Calculated properties

monoclinic ZrO2 in P21/c, N on O's site next to Si on Zr's site, charge 0, spin 1/2, on the O site with 4 Zr at a mean 2.21 Å, about C1 symmetry, nucleus: Zr with 6 O at 2.00 to 2.27 Å and 1 N at 2.86 Å, 2.86 Å from the atom with the most spin
functional: HSE06
remark: this charge is never the stable one
CQ(⁹¹Zr): -55.4 MHz
EFG asymmetry parameter η: 0.22
net spin within the atom's Voronoi cell: 0.004 electrons
local p-channel spin population (PAW-sphere projection): 0.001 electrons